When ordered Mg0.5Zn0.5Ni2O4 (C2/m) is calculated with r²SCAN+U, the ratio of bulk to shear moduli (K/G) is 1.85, the vl is 7.08 km s⁻¹, the transverse sound velocity is 3.97 km s⁻¹, the average sound speed v_avg is 4.42 km s⁻¹, the T_Debye is 609 K and the glass limit of κ_lat is 1.8 W/m·K.

When La4Ag3Sn (I4/mmm) is calculated with r2SCAN (remark: metallic, and in good metals electrons carry most of the heat), the ratio of bulk to shear moduli (K/G) is 3.63, the vl is 3.21 km s⁻¹, the transverse sound velocity is 1.44 km s⁻¹, the average sound speed v_avg is 1.62 km s⁻¹, the T_Debye is 158 K and the glass limit of κ_lat is 0.36 W/m·K.